DFT results

[DFT (r2SCAN)] Sc3RuGa2(001) in P4/mmm, tetragonal, Ga termination above Sc: workfunction = 4.16 eV
[DFT (r2SCAN)] hexagonal nickel selenide(10-11) in P6_3/mmc, hexagonal, half a layer of Ni termination above Se: workfunction = 5.15 eV
[r²SCAN+rVV10] Ba19In9N9(001) in C2/m, monoclinic, BaN2 termination above In: workfunction = 2.34 eV
[DFT (r2SCAN)] ScMgAu2Zn2(0001) in P-3m1, trigonal, AuZn termination above Sc: workfunction = 4.43 eV
[DFT (r2SCAN)] D023 MnPd3(001), MnPd termination above 2 Pd: workfunction = 4.47 eV
[DFT (r2SCAN)] Ba4Nb14O23(100) in Cmmm, orthorhombic, Ba2Nb3O8 termination above Nb8O7: workfunction = 2.09 eV
[r²SCAN+rVV10] La2PdAs2(0001) in P6_3/mmc, hexagonal, half a layer of La termination above PdAs: workfunction = 2.03 eV
[DFT (r2SCAN)] CoRu3(10-11) in P-6m2, hexagonal, Ru termination above Co: workfunction = 4.72 eV